Simulation summary

Crystal	Case	Theory	Initial-state Bader charge of Ti (no core hole) [e]	Final-state Bader charge of Ti, including the core-hole charge [e]
clean anatase TiO2(101)	surface Ti atom (bonded to 5 O, and to Cl of the adsorbate; 0.8 Å below the adsorbate-free surface's top heavy atom) beside intact adsorbed Cl2, at a coverage of 0.86/nm²	r2SCAN on r2SCAN+rVV10 geometries	2.26	2.06